DFT results

Task: estimate the r²SCAN on HSE06 geometries result for C(O)-Sr(Zr) in baddeleyite (O2Zr) (charge -1, spin 1/2, on the O site with 3 Zr at a mean 2.09 Å, about C1 symmetry, nucleus: Zr with 6 O at 2.04 to 2.32 Å and 1 C at 2.27 Å, 2.27 Å from the atom with the most spin) (remark: the sign means little, as η is near 1).
Answer: quadrupole coupling eQVzz/h of ⁹¹Zr 30.3 MHz